First-principles data

ZnNiSi₂O₆ (#15) by r²SCAN+U => lowest optical vibration at Γ 112 cm⁻¹
NiTeO4 (P2/c) by r²SCAN+U => lowest optical vibration at Γ 161 cm⁻¹